DFT results

We ran PET-OMat-S (machine-learned potential) on CoNi3B2 in Fmm2 and found that its incompressibility is 257 GPa.
When ordered Al0.25Ga0.75 in Pm-3m, No. 221 is calculated with rVV10 (remark: doubtful: it includes the strain energy of another functional's geometry), the mixing energy relative to Al and Ga in the Fm-3m structure is 54.03 meV per atom.
We ran DFT (PBE) on ordered Ge0.5Si0.5O2 in P2_1/c, No. 14 and found that its computed width of the largest electronic gap close to EF is 3.016 eV and its computed E_gap (HOMO-LUMO) is 3.016 eV.
When the (1 1 0) surface of zinc-blende aluminum antimonide (10.9 Å slab) is calculated with LAK, the computed smallest valence-to-conduction band gap at the same k-point is 1.676 eV. In experiments on bulk AlSb (F-43m), the smallest direct gap is 2.3 eV (300 K).